First-principles data

We ran HSE06 on Cl_O in low-density a-InGaZnO₄ (5.53 g/cm³) (at an O site originally bonded to Ga at 1.86 Å, Zn at 1.94 Å, In at 2.32 Å, In at 2.40 Å) (remark: a learned potential made the glass; not checked against measurements; one site in one model; includes a lasting rearrangement of the glass; a lower form of another sort isn't counted) and found that its Fermi level, counted upwards from the conduction band minimum, at which the ion takes two electrons and parts into a neutral O vacancy and a distant ion (charge +1) is 0.10 eV.